Simulation summary

Compound  Space group  System  Theory  Remark  RPBE energy of CH4 fragments coadsorbed on neighboring sites [eV]
HoRhZn  Pnma, No. 62  (210) face  RPBE  -  0.41
PdAsSe  P2_13, No. 198  (100) face  RPBE  -  2.00
IrInSn  F-43m, No. 216  (111) face  RPBE  on the In side of (111), nearest to Ir  1.35
LuIrSb  F-43m  (111) surface  RPBE  -  0.05